According to r2SCAN, Ca on Zn's site in wurtzite ZnO (P63mc) has a d_min(Ca–O), q = 0 of 2.19 Å and a Δr(Ca) from the lattice site, q = 0 of 0.02 Å.
According to r2SCAN, Ca on Ta's site in B-Ta2O5 (C2/c) has a d_min(Ca–O), q = -1 of 2.13 Å, a Δr(Ca) from the lattice site, q = -1 of 0.32 Å, a d_min(Ca–O), q = -2 of 2.17 Å, a Δr(Ca) from the lattice site, q = -2 of 0.11 Å, a d_min(Ca–O), q = -3 of 2.15 Å and a Δr(Ca) from the lattice site, q = -3 of 0.08 Å.
According to r2SCAN, Ca on Zr's site in monoclinic ZrO2 (P21/c) (remark: this charge state isn't settled) has a d_min(Ca–O), q = +1 of 2.22 Å and a Δr(Ca) from the lattice site, q = +1 of 0.27 Å.
At the r2SCAN level, gallium-site calcium (Ca_Ga) in rhombohedral ZnInGaO4 (#160) shows a d_min(Ca–O), q = 0 of 2.13 Å, a Δr(Ca) from the lattice site, q = 0 of 0.02 Å, a d_min(Ca–O), q = -1 of 2.16 Å and a Δr(Ca) from the lattice site, q = -1 of 0.06 Å.
At the r2SCAN level, strontium-site calcium (Ca_Sr) in orthorhombic SrBi2Ta2O9 (#36) (remark: this charge state isn't settled) shows a d_min(Ca–O), q = +2 of 2.33 Å, a Δr(Ca) from the lattice site, q = +2 of 0.30 Å, a d_min(Ca–O), q = +1 of 2.44 Å and a Δr(Ca) from the lattice site, q = +1 of 0.15 Å.
At the HSE06 level, titanium-site calcium (Ca_Ti) in rutile TiO2 shows a d_min(Ca–O), q = 0 of 2.12 Å, a Δr(Ca) from the lattice site, q = 0 of 0.41 Å, a d_min(Ca–O), q = -2 of 2.18 Å and a Δr(Ca) from the lattice site, q = -2 of 0.01 Å.
According to DD-RSH-CAM, zirconium-site calcium (Ca_Zr) in orthorhombic PbZrO3 has a d_min(Ca–O), q = 0 of 2.26 Å, a Δr(Ca) from the lattice site, q = 0 of 0.13 Å, a d_min(Ca–O), q = -2 of 2.22 Å and a Δr(Ca) from the lattice site, q = -2 of 0.09 Å.
According to DD-RSH-CAM, Ca on Al's site in alpha-Al2O3 (R-3c) has a d_min(Ca–O), q = +1 of 2.08 Å, a Δr(Ca) from the lattice site, q = +1 of 0.29 Å, a d_min(Ca–O), q = 0 of 2.08 Å, a Δr(Ca) from the lattice site, q = 0 of 0.30 Å, a d_min(Ca–O), q = -1 of 2.07 Å and a Δr(Ca) from the lattice site, q = -1 of 0.25 Å.
At the r2SCAN level, tin-site calcium (Ca_Sn) in inverse spinel Zn2SnO4 (#91) shows a d_min(Ca–O), q = -1 of 2.25 Å, a Δr(Ca) from the lattice site, q = -1 of 0.05 Å, a d_min(Ca–O), q = -2 of 2.23 Å and a Δr(Ca) from the lattice site, q = -2 of 0.08 Å.